Simulation summary

## ordered Ba0.5Sr0.5CuSF in No. 99
DD-r²SCANH results
theoretical minimum vertical band gap: 3.483 eV

## Ba2SrNa in No. 99
PBEsol results
volume per atom: 52.5 Å³/atom